First-principles data

| compound | case | functional | remark | infrared intensity (per cell, field normal to the surface) [km/mol] |
|---|---|---|---|---|
| Q³ α-cristobalite SiO2(101) surface (4.9 SiOH nm⁻²) | band of the Si-O stretch of O bonded to Hf and Si (one mode per cell) at the reacting site after the step Hf-O-H* + Ti(OMe)4 → Hf-O-Ti(OMe)3* + MeOH (earlier: HfCl4 binds at O-H and loses Cl as HCl, then H2O replaces the grafted group's Cl with OH, releasing HCl (three times)), supercell cross-section 1.6 nm² | DFT-PBEsol | not checked against measurements; the product may have lower forms | 250 |